Computed values

Q: What does PBE give for hexagonal lanthanum sesquioxide (uniaxial [0001] strain of +2%, laterally clamped) (remark: doubtful)?
A: The average electron effective mass is 1.52 m₀.

Task: estimate the LDA result for PtNi3Si4 (R3) (remark: doubtful: it includes the strain energy of another functional's geometry).
Answer: formation enthalpy -0.42 eV/atom